First-principles data

In2Ag2SeS3 in C2 by PBE → energy of mixing from AgInSe2 and AgInS2 in the I-42d structure 2.514 meV/atom